Calculated properties

La₂AgIn₃ (P3m1) by PBEsol => volume 27 Å3/atom
CdSn₅Se₆ (C2/m) by LDA => calculated band gap Eg 0.0 eV
MnFeCo₃Pd₃ (C2/m) by PBEsol => average nearest-neighbor distance around Pd (CN = 12) 2.610 Å
Sr₃Cu₂AgZn₃ (P6̄2c) by r²SCAN => electronic density of states near the Fermi level (within about 0.4 eV) 0.566 states/eV per atom
Hf₃Ti₃Ge₂Si(101̄0) slab (P6̄2m), 6.0 Å thick layer by vdW-DF3-opt2 => electronic density of states near the Fermi level (within about 0.2 eV) 1.383 states/eV per atom
Pt2CuZn (I4/mmm), neutral Zn-on-Pt antisite, 32-atom cell, from the pure elements by PBEsol => ΔEf -0.1 eV
Al₃PO₇ (R3m), neutral aluminum vacancy, 33-atom simulation cell by r²SCANh => calculated max. energy gap near EF 4.647 eV, calculated electronic gap between occupied and empty levels 1.837 eV, total magnetic moment per cell 3 Bohr magnetons, maximum local spin moment 0.688 Bohr magnetons
Y₃ZrRh₄ (P4/mmm), neutral yttrium vacancy (14-fold site), 32-atom simulation cell by r²SCAN => average nearest-neighbor outward relaxation at the defect site -0.002 Å, maximum atomic displacement in the host lattice 0.262 Å
SbTe5 (P2/m), In substituting for Sb, 1 in 4 by HSE06 => electronic density of states near the Fermi level (within about 0.4 eV) 0.347 states/eV per atom
Sr₂CaAu₂ (P4/mbm), cadmium on the calcium site, 1 in every 6 substituted by PBEsol => electronic density of states near the Fermi level (within about 0.4 eV) 0.581 states/eV per atom
Hf2NbC3 (I4/mmm) by PBEsol => volume 12 Å3/atom
Mg₄La₂PtCu (Amm2) by HSE06 => electronic density of states near the Fermi level (within about 0.4 eV) 0.474 states/eV per atom